First-principles data

With DD-r2SCAN, we obtain for the fluorine interstitial adjacent to magnesium on the silicon site (F_i–Mg_Si) in 4H-carborundum (most stable geometry for each charge state) (remark: not checked against measurements) a V_rel (q = 0) of 15.2 Å3, a formation energy sensitivity to equibiaxial tensile strain in the (001) plane for the defect with charge 0, ∂E_form/∂ε of -337 meV/%, a strain sensitivity of the defect formation energy under [100] uniaxial tensile stress, signed minimum over orientations (q = 0) of -154 meV/% and a strain sensitivity of the defect formation energy under [100] uniaxial tensile stress, signed maximum over orientations (q = 0) of -124 meV/%.

With r2SCAN, we obtain for zirconium on the aluminum site adjacent to silicon on the aluminum site (Zr_Al–Si_Al) in 2H-aluminium nitride (most stable geometry for each charge state) (remark: not checked against measurements) a relaxation volume in charge state +1 with the Fermi level at the valence band maximum of 6.4 Å3, a relaxation volume ΔV_rel of the +1 charge state, Fermi energy at the conduction band edge of 13.1 Å3, a dE_f/dε_∥ ((001) biaxial strain, tension positive, charge state +1, EF = E_VBM) of -108 meV/%, a strain sensitivity of the defect formation energy under [100] uniaxial tensile stress, signed minimum over orientations (q = +1, Fermi level at VBM) of -73 meV/% and a formation energy change per unit tensile strain under [100] uniaxial stress, highest value over orientations, q = +1, EF at the valence band maximum of -12 meV/%.